According to LC-ωPBE, rhombohedral Ag3LiS2 (R-3m) has a calculated band gap of 7.57 eV.

According to optB86b-vdW, tetragonal ordered Mg0.25Zn0.75ZrRh (I4mm) (-2.4% strain applied along the [001] axis) has a calculated band gap of 0.00 eV.

At the OFR2 level, tetragonal ZrAg2In4 (P4/mmm) shows a calculated band gap of 0.00 eV.

According to CAM-B3LYP, monoclinic Ba2CuAuO4 (C2/m) has a calculated band gap of 5.84 eV.

At the DFT (PBEsol) level, Hf2W (C2/m) shows a calculated band gap of 0.00 eV.

At the AM05 level, orthorhombic ordered YPdCd0.5Hg0.5Ge2 (C222) shows a calculated band gap of 0.00 eV.

At the DFT (LDA) level, Pt7Pd (Fm-3m) shows a calculated band gap of 0.00 eV.

At the TASK level, orthorhombic CsRb3TeHI (Imm2) (shear strain of +1.5% between the [100] and [010] directions) shows a calculated band gap of 4.59 eV.

According to DFT (PBEsol), monoclinic ordered K0.75Na0.25CN (Pm) has a calculated band gap of 5.50 eV.

At the PBEsol+D3(BJ) level, rhombohedral ordered Cd0.6Hg0.4Se (R3m) ((10-10)-plane biaxial strain: -1%) shows a calculated band gap of 0.00 eV.

According to DFT (r2SCAN), monoclinic LaAuSe2 (C2/m) (at the lattice parameters of LaAuS2) has a calculated band gap of 1.45 eV.

According to hybrid DFT (HSE06), rhombohedral NiPtCl6 (R-3) has a calculated band gap of 2.41 eV.